{"formula": "gaseous AlMe(NHtBu)", "case": "name: (tert-butylamido)(methyl)aluminium", "xc": "ωB97X-D3(BJ)", "Al(center)–C(ligand) distance [Å]": 1.972, "interatomic distance d(Al-N) [Å]": 1.784, "carbon–aluminum–nitrogen angle [degrees]": 115}
{"formula": "Al(CH₃)₂Cl + HCOOH → Al(HCOO)(CH₃)Cl + CH₄ (gas-phase protonolysis)", "xc": "ωB97X-D3(BJ)", "Al–C interatomic distance for the bond that reacts in the first reactant [Å]": 1.94, "BO_Mayer(Al–C) of the reacting bond in reactant 1": 1.10, "q_Hirshfeld(Al) in the first reactant [e]": 0.58, "length of the reacting H–O bond in the second reactant [Å]": 0.97, "MBO of the reacting H–O bond in reactant 2": 0.95}
{"formula": "gaseous Al(hfac)(CH3)2", "case": "hfac: hexafluoroacetylacetonate", "xc": "PBE0-D3(BJ)", "r(Al–C) between the central atom and the ligand [Å]": 1.945, "r(Al–O) between the central atom and the ligand [Å]": 1.877, "intrinsic atomic orbital charge of the central Al atom [e]": 1.24, "q_Bader of the central Al [e]": 2.42}
{"formula": "entrance-channel complex of the gas-phase Al(C₂H₅)₃ + HCOOH → Al(C₂H₅)₂(HCOO) + C₂H₆ protolysis", "case": "singlet spin state", "xc": "ωB97X-D3(BJ)", "interatomic distance R(Al-C) for the bond cleaved during the reaction [Å]": 2.01, "Mayer bond order for the aluminum–carbon bond that undergoes cleavage in the reaction": 0.90, "interatomic distance R(H-O) for the bond cleaved during the reaction [Å]": 1.00, "Mayer bond order for the hydrogen–oxygen bond that undergoes cleavage in the reaction": 0.88, "Al–O distance (bond formed in the reaction) [Å]": 2.00, "Mayer bond order (MBO) of the Al–O bond created during the reaction": 0.45}